Calculated properties

PW6B95-D3(BJ)//ωB97X-D3(BJ) predicts that the entrance-channel complex of the gas-phase IrH(PF3)3 + CH3OH → IrH2(CH3O)(PF3)3 oxidative addition (singlet) (remark: not checked against measurements; strong spin-orbit coupling is left out) has an enthalpy relative to the separated reactants at 298 K of -29.3 kJ mol⁻¹.

LC-ωPBE-D3(BJ)/SMD//B3LYP-D4 gives the aqueous cleavage of the Si-N bond of Si(NH2)F2-N(SiH3)2 (a cluster model of silicon nitride) by the HO2⁻ anion with its O-O bond intact (3 further explicit waters, etchant at 1 mol/L, associative path) (remark: this method missed its lab check) a Gibbs free energy of the reactant complex relative to the separated reactants at 25 °C of 27.2 kJ mol⁻¹, a G(first intermediate, adduct) − G(separated reactants) at 25 °C of -27.4 kJ mol⁻¹, a G(TS2, 2 H transfers) − G(separated reactants) at 25 °C of -1.3 kJ mol⁻¹, a Gibbs free energy of the second intermediate (adduct) relative to the separated reactants at 25 °C of -10.2 kJ mol⁻¹, a relative free energy ΔG of the adduct INT3 at 25 °C with the separated reactants as reference of -0.5 kJ mol⁻¹ and a Gibbs free energy of the fourth intermediate (adduct) relative to the separated reactants at 25 °C of -58.1 kJ mol⁻¹.

DFT (r2SCAN) gives a Ga atom (bonded to 4 O; 3.65 Å from the defect) at an O vacancy (charge 0; the missing O was bonded to 2 Ga and 2 Zn; nearest metals Zn at 2.1 Å, Ga at 2.2 Å, Ga at 2.2 Å, Zn at 2.3 Å and Ga at 3.5 Å) in amorphous Ga-Zn oxide (Ga:Zn = 2:1) (remark: such values missed their lab check; a learned potential made the glass) a ⁷¹Ga quadrupolar coupling constant C_Q of -12.4 MHz and an asymmetry parameter of the nuclear quadrupole interaction of 0.43.

r2SCAN on r2SCAN+rVV10 geometries predicts that a C atom (bonded to H, 2 C and Co; one of 5 alike) of intact adsorbed CoCp(CO)2 on bare m-HfO2(001) surface (coverage 0.95 per nm²) (remark: the surface is metastable, as it has a lower form; a bond of the surface opens) has a ground-state Bader charge of C of -0.20 e and a CLS_max − CLS_min for C 1s over like atoms (initial state) of 0.27 eV.